Calculated properties

Q: What does r2SCAN+D3(BJ) give for BaSrMgIn (F-43m)?
A: The DOS within ~0.2 eV of E_F is 0.773 states/eV per atom and the mean Fermi speed is 4.046 10⁵ m/s.